Ce2Si2O7 (P21/c)
functional: HSE06
calculated bandgap energy: 4.36 eV

NaAsF6 (Fm-3m)
functional: r2SCAN
calculated bandgap energy: 6.55 eV

Ir3Rh2La2B4 (Fmmm, orthorhombic)
functional: r2SCAN
calculated bandgap energy: 0.00 eV

Mn2Ce2RaO7 (I4/mmm, tetragonal)
functional: HSE06
calculated bandgap energy: 0.00 eV

YLa6S8 (Fm-3m, cubic)
functional: r2SCAN+rVV10
calculated bandgap energy: 0.00 eV

YbEr2S4 (Pnma, orthorhombic)
functional: HSE06
remark: 4f levels left out
calculated bandgap energy: 0.92 eV

SrAs2F12 (Pm-3m, cubic)
functional: HSE06
calculated bandgap energy: 7.26 eV

Y6As5P (C2/m, monoclinic)
functional: r2SCAN
calculated bandgap energy: 0.00 eV

In2Au (P2_1/m, monoclinic)
functional: r2SCAN
calculated bandgap energy: 0.00 eV
experimental value: In2Au (Fm-3m): band gap = 0 eV (a metal, no gap)

Bi3O4Cl (P4/mmm, tetragonal)
functional: HSE06
calculated bandgap energy: 1.96 eV
experimental value: Bi3O4Cl (C2/c): optical gap = 2.79 eV (powder, indirect)

Al2V2Nb (C2/m, monoclinic)
functional: r2SCAN
calculated bandgap energy: 0.00 eV

C8H16O4 (I4, tetragonal)
functional: HSE06
calculated bandgap energy: 8.10 eV

C3H9Cl2CuNO2 (P21/c)
functional: HSE06
calculated bandgap energy: 3.41 eV

C7H3BaNO4 (C2/c, monoclinic)
functional: HSE06
calculated bandgap energy: 4.46 eV

GaZn3Th (I4mm, tetragonal)
functional: r2SCAN
calculated bandgap energy: 0.00 eV

MnNi3Se8 (R-3m, rhombohedral)
functional: HSE06
calculated bandgap energy: 0.00 eV